| Crystal | Case | Functional | Remark | Result |
|---|---|---|---|---|
| fluorinated (-111) facet of m-HfO2 carrying 18.3 F per square nanometre | reaction HfBr2* + F* + SiBr4(g) → HfBr3* + SiFBr3(g) at a top Hf atom (originally bonded to already come out onto the surface, 6.3 Å from its site, and has 6 F), rebuilt surface geometry, in-plane cell area 1.31 nm² | HSE06-D3(BJ)//r²SCAN+rVV10 | not checked against measurements; the surface has many rebuilt forms, and lower ones may exist; the surface is metastable, as it has a lower form | reaction energy of ligand uptake -0.28 eV |
| monoclinic HfO2(-111) hydroxylated to 2.3 bridged and 2.3 terminal OH groups/nm² | C atom (bonded to H and 2 C; one of 5 alike) of intact adsorbed aniline, adsorbed at a surface density of 0.76 × 10¹⁴ per cm² | PBEsol ΔSCF on r²SCAN+rVV10 geometries | its lab check passed, but had no case like this | BE(C 1s) relative to E_vac of the surface prior to adsorption (single-line experimental calibration) 289.87 eV |
| freestanding (110)-oriented rutile TiO2 (P42/mnm) film 4 cation layers thick | 2×1 surface unit cell, area 38 Å², NH3 adsorbed on both sides, 2 on each | one-shot HSE06 on r²SCAN+rVV10 orbitals and geometries | not checked against measurements | surface energy γ (mean of both faces, relative to the crystal and free NH3 at 0 K) -0.01 J m-2; reaction energy per NH3 taken up by the bare film (negative if exothermic) -0.564 eV |
| dissociative ionization channel Ca(allyl)(g) + e⁻ → Ca(g) + allyl⁺(g) + 2 e⁻ | - | B2GP-PLYP-D3(BJ)//ωB97X-D3(BJ) | not checked against measurements | thermodynamic threshold (T = 0 K) 9.44 eV |
| reaction Ti(N(CH3)2)2Cp(NH)* → Ti(N(CH3)2)2(Cp)* + NH* on N/Ti-terminated TiN(100) | - | rev-vdW-DF2 | this method missed its lab check; only an estimate, as no saddle converged | energy barrier for the surface reaction from the adsorbed initial state 1.76 eV |
| hydrogen-terminated silicon (100)-(2×1) with one hydrogen atom at each end of every dimer | band of the symmetric C-H stretch of CH2 bonded to C and Si (mixed with the C-H stretch of CH2 bonded to two C; one mode per cell) at the reacting site after the step Si-H* + Si(nPr)(OMe)3 → Si-Si(nPr)(OMe)2* + MeOH, supercell cross-section 1.2 nm² | rev-vdW-DF2 | the product may have lower forms | mean length of the bonds involved in the stretch 1.107 Å |
| 3-layer stack of GaSe in AbbA CaaC AccA stacking | anion positions in capital letters, lowest atomic plane first | rev-vdW-DF2 | not checked against measurements | avg. ESP at layer 2 atoms minus avg. ESP at layer 1 atoms (bottom-up numbering) 36.0 mV; avg. ESP at layer 3 atoms minus avg. ESP at layer 2 atoms (bottom-up numbering) -11.7 mV |
| bare Ru(0001) | surface Ru atom (bonded to 9 Ru, and to O of the adsorbate; 0.1 Å above the adsorbate-free surface's top heavy atom) beside intact adsorbed SiMe3(OMe), coverage 0.99 per nm² | r²SCAN on r²SCAN+rVV10 geometries | - | ground-state QTAIM charge of Ru 0.09 e; Bader charge on core-ionised Ru, counting the hole's positive charge -0.18 e |
| interstitial O near the interface of amorphous Al2O3 on amorphous InGa3Zn2O8 | 2.9 Å into the amorphous Al2O3 from interface 2, bonded to 2 O at charge +2, bonded to 3 Al at charge -2 | HSE06 | one site in one model; one charge is only metastable; the glass itself may hold the carrier; this method missed its lab check; includes rebonding | total mass-weighted displacement, +2/+1 5.6 amu^½ Å |
| gas-phase dissociation SiMeEt → SiMe + C2H5 | - | ωB97M-V//ωB97X-D3(BJ) | not checked against measurements | dissociation energy at 0 K 3.04 eV |
| InP (110) surface, bare before adsorption, with 10.9 × 10¹⁴ Cl atoms/cm² adsorbed | removal of one surface atom as InCl2(g), 1.47 nm^2 surface supercell | rev-vdW-DF2//r²SCAN+rVV10 | not checked against measurements; a rebuilt layer, which a real surface needn't reach; an upper bound | lowest-energy removal cost among the sites examined, any ligands taken off the surface 2.82 eV |
| single Ir atom on S-deficient freestanding monolayer 1T-ZrS2, one S atom removed from the top surface | at the highest point of the minimum-energy path through the sheet | r²SCAN+rVV10 | - | height above the mid-plane of the sheet 0.25 Å; QB(Ir) -0.77 e; Hirshfeld magnetic moment of Ir 0.53 Bohr magnetons; N↑ − N↓ 1 Bohr magnetons; distance of closest approach between Ir and S atoms 2.42 Å; distance of closest approach between Ir and Zr atoms 2.47 Å |